Computed values

ωB97X-D3(BJ) run on the gas-phase ligand exchange Pt(MeCp)(CH3)3 + SiH2Cl2 → Pt(MeCp)(CH3)2Cl + SiH2ClCH3 finished: Pt-C distance (reacting bond in the first reactant) = 2.05 Å, Pt-C Mayer bond order (reacting bond in the first reactant) = 0.95, Hirshfeld charge on the Pt in the first reactant = 0.49 e, Si-Cl distance (reacting bond in the second reactant) = 2.04 Å, Si-Cl Mayer bond order (reacting bond in the second reactant) = 1.18, Hirshfeld charge on the Si in the second reactant = 0.35 e
ωB97X-D3(BJ) run on product complex of the gas-phase protolysis Pt(CH3)2(cod) + HCOOH → Pt(HCOO)(CH3)(cod) + CH4, singlet; cod: 1,5-cyclooctadiene finished: Pt-C distance (bond that the reaction breaks) = 3.94 Å, Pt-C Mayer bond order (bond that the reaction breaks) = 0.05, H-O distance (bond that the reaction breaks) = 3.89 Å, H-O Mayer bond order (bond that the reaction breaks) = 0.00, Pt-O distance (bond that the reaction forms) = 2.06 Å, Pt-O Mayer bond order (bond that the reaction forms) = 0.58
ωB97X-D3(BJ) run on reaction Pt(CH2CHCH2)2(g) + Si2H6(g) → Pt(CH2CHCH2)(SiH3)(g) + SiH3CH2CHCH2(g) finished: Pt-C distance (reacting bond in the first reactant) = 2.11 Å, Pt-C Mayer bond order (reacting bond in the first reactant) = 1.77, Hirshfeld charge on the Pt in the first reactant = 0.27 e, Si-Si distance (reacting bond in the second reactant) = 2.33 Å, Si-Si Mayer bond order (reacting bond in the second reactant) = 0.95, Hirshfeld charge on the Si at the reaction site in the second reactant = 0.2 e
ωB97X-D3(BJ) run on gas-phase silylation Pt(CH3)3Cp + SiH4 → Pt(SiH3)(CH3)3 + CpH finished: Pt-C distance (reacting bond in the first reactant) = 2.32 Å, Pt-C Mayer bond order (reacting bond in the first reactant) = 1.37, Hirshfeld charge on the Pt in the first reactant = 0.49 e, H-Si distance (reacting bond in the second reactant) = 1.48 Å, H-Si Mayer bond order (reacting bond in the second reactant) = 0.96
ωB97X-D3(BJ) run on gas-phase ligand exchange Pt(MeCp)(CH3)3 + SiH3N(CH3)2 → Pt(N(CH3)2)(MeCp)(CH3)2 + SiH3CH3 finished: Pt-C distance (reacting bond in the first reactant) = 2.05 Å, Pt-C Mayer bond order (reacting bond in the first reactant) = 0.95, Hirshfeld charge on the Pt in the first reactant = 0.49 e, Si-N distance (reacting bond in the second reactant) = 1.72 Å, Si-N Mayer bond order (reacting bond in the second reactant) = 1.11, Hirshfeld charge on the Si in the second reactant = 0.34 e
ωB97X-D3(BJ) run on transition state of the gas-phase protolysis Pt(CH3)3Cp + CH3OH → Pt(CH3O)(CH3)2Cp + CH4, along the singlet reaction coordinate finished: Pt-C distance (breaking bond) = 2.34 Å, Pt-C Mayer bond order (breaking bond) = 0.43, H-O distance (breaking bond) = 1.33 Å, H-O Mayer bond order (breaking bond) = 0.34, Pt-O distance (forming bond) = 2.17 Å, Pt-O Mayer bond order (forming bond) = 0.37
ωB97X-D3(BJ) run on vapor-phase SiH2 insertion into a bond of Pt(CH3)2(CO)2 producing Pt(SiH2CH3)(CH3)(CO)2 finished: Pt-C distance (reacting bond in the first reactant) = 2.09 Å, Pt-C Mayer bond order (reacting bond in the first reactant) = 0.88, Hirshfeld charge on the Pt in the first reactant = 0.27 e
ωB97X-D3(BJ) run on ligand-exchange intermediate for Pt(CH2CHCH2)2(g) + SiH2Cl2(g) → Pt(CH2CHCH2)Cl(g) + SiH2ClCH2CHCH2(g), singlet, with only the breaking Pt–C and forming Pt–Cl bonds present among the reacting bonds finished: Pt-C distance (bond that the reaction breaks) = 2.11 Å, Pt-C Mayer bond order (bond that the reaction breaks) = 1.14, Si-Cl distance (bond that the reaction breaks) = 3.25 Å, Si-Cl Mayer bond order (bond that the reaction breaks) = 0.05, Pt-Cl distance (bond that the reaction forms) = 2.36 Å, Pt-Cl Mayer bond order (bond that the reaction forms) = 0.77
ωB97X-D3(BJ) run on product complex of the gas-phase ligand exchange Pt(MeCp)(CH3)3 + AlI3 → Pt(MeCp)(CH3)2I + Al(CH3)I2, multiplicity: singlet finished: Pt-C distance (bond that the reaction breaks) = 5.77 Å, Pt-C Mayer bond order (bond that the reaction breaks) = 0.00, Al-I distance (bond that the reaction breaks) = 2.65 Å, Al-I Mayer bond order (bond that the reaction breaks) = 0.66, Pt-I distance (bond that the reaction forms) = 2.60 Å, Pt-I Mayer bond order (bond that the reaction forms) = 0.62
ωB97X-D3(BJ) run on gas-phase ligand exchange Pt(CH3)2(cod) + AlCl3 → Pt(CH3)(cod)Cl + Al(CH3)Cl2, cod: 1,5-cyclooctadiene finished: Pt-C distance (reacting bond in the first reactant) = 2.06 Å, Pt-C Mayer bond order (reacting bond in the first reactant) = 0.93, Hirshfeld charge on the Pt in the first reactant = 0.36 e, Al-Cl distance (reacting bond in the second reactant) = 2.07 Å, Al-Cl Mayer bond order (reacting bond in the second reactant) = 1.27, Hirshfeld charge on the Al in the second reactant = 0.54 e
ωB97X-D3(BJ) run on gaseous Pt(CO)2⁺, doublet, cation of: dicarbonylplatinum finished: Pt-C distance (center to ligand) = 1.986 Å, C-Pt-C angle = 180 degrees
ωB97X-D3(BJ) run on gas-phase protolysis Pt(MeCp)(CH3)3 + HCOOH → Pt(HCOO)(CH3)3 + MeCpH, MeCpH: 1-methylcyclopentadiene finished: Pt-C distance (reacting bond in the first reactant) = 2.31 Å, Pt-C Mayer bond order (reacting bond in the first reactant) = 1.36, Hirshfeld charge on the Pt in the first reactant = 0.49 e, H-O distance (reacting bond in the second reactant) = 0.97 Å, H-O Mayer bond order (reacting bond in the second reactant) = 0.95
ωB97X-D3(BJ) run on gas-phase protolysis Pt(MeCp)(CH3)3 + HCl → Pt(MeCp)(CH3)2Cl + CH4 finished: Pt-C distance (reacting bond in the first reactant) = 2.05 Å, Pt-C Mayer bond order (reacting bond in the first reactant) = 0.95, Hirshfeld charge on the Pt in the first reactant = 0.49 e, H-Cl distance (reacting bond in the second reactant) = 1.28 Å, H-Cl Mayer bond order (reacting bond in the second reactant) = 0.99
ωB97X-D3(BJ) run on gas-phase proton-transfer reaction Pt(CH3)2(CO)2 + HCl → Pt(CH3)Cl(CO)2 + CH4 finished: Pt-C distance (reacting bond in the first reactant) = 2.09 Å, Pt-C Mayer bond order (reacting bond in the first reactant) = 0.88, Hirshfeld charge on the Pt in the first reactant = 0.27 e, H-Cl distance (reacting bond in the second reactant) = 1.28 Å, H-Cl Mayer bond order (reacting bond in the second reactant) = 0.99
ωB97X-D3(BJ) run on gas-phase ligand exchange Pt(MeCp)(CH3)3 + Zn(C2H5)2 → Pt(C2H5)(MeCp)(CH3)2 + Zn(C2H5)(CH3) finished: Pt-C distance (reacting bond in the first reactant) = 2.05 Å, Pt-C Mayer bond order (reacting bond in the first reactant) = 0.95, Hirshfeld charge on the Pt in the first reactant = 0.49 e, Zn-C distance (reacting bond in the second reactant) = 1.96 Å, Zn-C Mayer bond order (reacting bond in the second reactant) = 0.97, Hirshfeld charge on the Zn in the second reactant = 0.48 e
ωB97X-D3(BJ) run on the gas-phase protolysis Pt(CH3)3Cp + HCl → Pt(CH3)2CpCl + CH4 finished: Pt-C distance (reacting bond in the first reactant) = 2.05 Å, Pt-C Mayer bond order (reacting bond in the first reactant) = 0.94, Hirshfeld charge on the Pt in the first reactant = 0.49 e, H-Cl distance (reacting bond in the second reactant) = 1.28 Å, H-Cl Mayer bond order (reacting bond in the second reactant) = 0.99